Simulation summary

orthorhombic MgPd₂Zn₁₀ (Fmmm, No. 69); r²SCAN; n(Pd 4d) per atom summed over filled states: 9.6; occupied Pd 4d band center relative to the Fermi level: -3.47 eV; n(Zn 3d) per atom summed over filled states: 10; occupied Zn 3d band center relative to the Fermi level: -7.71 eV
Li2PbPaCl8 (P-1); r²SCAN+rVV10; n(Cl 3p) per atom summed over filled states: 5.4; barycentre of the filled part of the Cl 3p band referenced to the valence band edge Ev: -3.93 eV
SrMoCoP2 (I-4m2); r²SCAN; n(Mo 4d) per atom summed over filled states: 5.6; occupied Mo 4d band center relative to the Fermi level: -2.94 eV; n(Co 3d) per atom summed over filled states: 7.9; occupied Co 3d band center relative to the Fermi level: -2.17 eV; n(P 3p) per atom summed over filled states: 3.9; occupied P 3p band center relative to the Fermi level: -4.14 eV
tetragonal Mn₄Pt₁₅Ga (P4/mmm, No. 123); r²SCAN; n(Ga 4p) per atom summed over filled states: 2.2; occupied Ga 4p band center relative to the Fermi level: -5.00 eV